DFT results

When Pd4Au4Zn in I4/mmm, No. 139 is calculated with r2SCAN, the resistivity times mean free path along worst axis is 11.7 ×10⁻¹⁶ Ω m².
When AgNO3 in R-3c, No. 167 is calculated with r2SCAN shifted to the HSE06 gap, the refractive index at 589 nm (across c) is 2.06 and the refractive index at 589 nm (along c) is 1.62. In experiments on AgNO3 (Pbca), the refractive index is 1.744 (293 K) and the refractive index is 1.74 (at 589 nm, single value).